harmonic phonons (r2SCAN+U, with PBEsol+U's Born charges) run on CuAs2O6 in C2/m finished: lowest optical phonon frequency at Γ from r2SCAN+U (negative if imaginary) = 139 1/cm, highest zone-centre mode frequency from r²SCAN+U, neglecting LO–TO splitting = 754 1/cm, lowest vibrational frequency among modes that double the unit cell (r2SCAN with Hubbard U, negative for an unstable mode) = -30 1/cm, r2SCAN+U most negative phonon frequency (0 if no imaginary modes) = -30 1/cm, upper limit of the r²SCAN+U phonon spectrum = 787 1/cm